formula  space group  system  theory  remark  result
In$_2$O$_3$ cluster model In(OH)$_2$(H$_2$O)-OIn(OH)$_2$(H$_2$O) in the intermediate state of its In–O bond-breaking reaction with Cl⁻ in water  -  3 further explicit waters, etchant at 1 mol/L, a path on which the metal first binds the new group; at this point: with the bond whole and a new group other than water on the metal  ωB97M-V/SMD//B3LYP-D4  -  In-O Wiberg bond order (bond to the leaving group) 0.40; partial charge on the central In from IAO population analysis 1.46 e; IAO charge on the leaving O -0.92 e; Wiberg bond index of the newly formed In–Cl bond 0.61
CaRhIn intermetallic  Pnma  at the r2SCAN equilibrium geometry, lattice constants ordered b < a < c  HSE06 + Boltzmann transport with a constant mean free path  the same calculation in r2SCAN missed its lab check  apparent carrier density 1/(e·abs(⟨R$_H$⟩)) at 295 K 2.11 ×10²² cm⁻³; μ$_{Hall}$/ℓ (T = 295 K, MFP ℓ in nm) 2.00 cm2/V·s
HfF$_4$(100) slab with one more HfF$_4$ unit  -  reaction Hf(py)* + 4 F* → HfF4(py)(g) (py = pyridine) at the added Hf atom (originally bonded to 6 F), periodic surface cell, 1.52 nm² in area  rev-vdW-DF2//r²SCAN+rVV10  not checked against measurements  ΔE$_{des}$ of the etch product 1.85 eV
In$_2$O$_3$ in the amorphous state  -  interstitial H (charge +1)  r2SCAN  not checked against measurements; a learned potential made the glass; without the cell's charged background, about 0.2 eV higher per unit of positive charge; with the core hole its sign may differ; some sites aren't minima in HSE06; some sites include a lasting rearrangement of the glass  mean of 16 per-site averages of the initial-state O 1s XPS binding energy shift for non-hydroxyl oxygen within 4 Å of the defect, with respect to the same atoms in its absence 0.08 eV; initial-state chemical shift of the O 1s binding energy (average for O up to 4 Å from the defect, OH groups excluded, relative to their own defect-free values, lower end of the range over 16 sites) -0.07 eV; initial-state O 1s core-electron binding energy shift (ΔCEBE) from the same atoms in the defect-free host, averaged over non-hydroxyl O within 4 Å of the defect, maximum of 16 sites sampled 0.17 eV
Ti in place of one Si atom in the top plane of the Si-terminated MnP-type RhSi(011) surface  -  indices refer to a cell with b < a < c  BEEF-vdW on rescaled rev-vdW-DF2 geometries  the same calculation in rev-vdW-DF2 missed its lab check on pure metals  E$_{sub}$ (Ti replacing Si, solid Ti and Si as references) 0.70 eV; energy of the impurity at this site relative to the same kind of site 4.2 Å deep (negative means more stable here) -0.37 eV
gaseous CF3CO  -  name: trifluoroacetyl radical  binary-encounter-Bethe (BEB) theory on Hartree-Fock orbitals with an ωB97M-V threshold  not checked against measurements  peak position of the electron-impact ionization cross section 118 eV
the reaction TiCpNCl2* → TiNCl2* + (Cp)* on N/Ti-terminated TiN(100)  -  -  optB88-vdW//rev-vdW-DF2  the same calculation in rev-vdW-DF2 missed its lab check  energy barrier for the surface reaction from the adsorbed initial state 1.78 eV
O at the Σ13 (431)[-111] symmetric tilt grain boundary in fcc Cu  -  one solute atom per 0.98 nm²  PBEsol  the same calculation in r2SCAN missed its lab check  lowest segregation energy, referenced to an interstitial site in bulk Cu (negative values favour segregation) -1.24 eV
hydroxylated (-111)-oriented monoclinic ZrO$_2$ surface with 4.5 × 10¹⁴ bridging OH/cm²  -  band of the antisymmetric C-H stretch of CH3 bonded to Si (6 modes per cell) at the reacting site after the step O-H* + SiMe3(NMe2) → O-SiMe3* + HNMe2, computational cell 1.3 nm² in area  r²SCAN+rVV10  such values missed their lab check in r2SCAN+rVV10; the product may have lower forms  harmonic band position averaged over modes with intensities as weights 3089 cm^-1; anharmonic wavenumber estimated from a Morse potential 2961 cm^-1; harmonic wavenumber with deuterium substituted for hydrogen 2284 cm^-1
Os  P63/mmc  free-standing 3.02 nm thick (0001) film, 14 atomic layers  PBEsol on rescaled r²SCAN geometries  this method missed its lab check on elements' work functions  work function Φ 5.44 eV
CoSi (cobalt silicide)  P2$_1$3  hydrogen atoms inserted at random interstitial positions, defect-to-lattice-site ratio 3.1:100  PBEsol  -  RMS atomic displacement from lattice sites 0.03 Å; largest principal strain against the perfect crystal at equal volume (in any cell, uncertain by up to 2 points) 0.0 %; mean number of cobalt neighbours around an interstitial 3; mean number of silicon neighbours around an interstitial 1.2
tungstenite (WS$_2$)  P6$_3$/mmc  Mg$_{W}$ defect  HSE06  -  zero-phonon line (ZPL) for hole capture at q = -2 0.95 eV; Franck-Condon shift d$_{FC}$ for capture of a hole by a center of charge -2 0.04 eV; emission peak energy for radiative hole capture in charge state -2 0.92 eV; PL band width W(300 K) for hole capture by the -2 state 0.10 eV
alpha-Al$_2$O$_3$  R-3c  (O$_{i}$ + C$_{Al}$) complex, charge 0, spin 1/2, about C1 symmetry, nucleus: O with 4 Al at 1.82 to 2.08 Å, 2.23 Å from the atom with the most spin  DD-PBE0 on HSE06 geometries  this charge is never the stable one  ¹⁷O Fermi contact term -25.3 MHz; axial component of the ¹⁷O hyperfine tensor, (A∥ − A$_{iso}$)/2 -9.57 MHz; ¹⁷O C$_Q$ -2.12 MHz; local spin population from Voronoi analysis 0.051 electrons
NbSi$_2$ (niobium silicide)  P6$_2$22  isolated 0.44 nm thick (0001) slab, 2 monolayers, 300 K, transport along [11-20]  RPBE on rescaled r²SCAN geometries  not checked against measurements  G$_{ball}$/W (ΔE$_F$ = -0.2 eV) 3.60 G₀/nm; G$_{ball}$/W (ΔE$_F$ = -0.1 eV) 3.62 G₀/nm; G$_{ball}$/W (ΔE$_F$ = +0.1 eV) 3.64 G₀/nm; G$_{ball}$/W (ΔE$_F$ = +0.2 eV) 3.28 G₀/nm
aqueous-phase reaction between H$_2$O and SiH$_2$(OH)(PH$_2$) forming SiH$_2$(OH)$_2$ and PH$_3$  -  1 molar in pure water, molecules treated as undissociated, explicit solvent omitted  LC-ωPBE-D3(BJ)/SMD//B3LYP-D4  checked against only a few measurements  ΔG at 25 °C -79.0 kJ/mol
CH3O adsorbed on Rh(111) precovered with 9.9 CO per nm²  -  1.01 nm² cell  RPBE//rev-vdW-DF2  the same calculation in rev-vdW-DF2 missed its lab check on clean surfaces  formation energy taking CH$_4$(g), H$_2$O(g) and H$_2$(g) as reference states 2.49 eV; ΔΔE_ads vs. clean surface (positive = weaker binding) 0.81 eV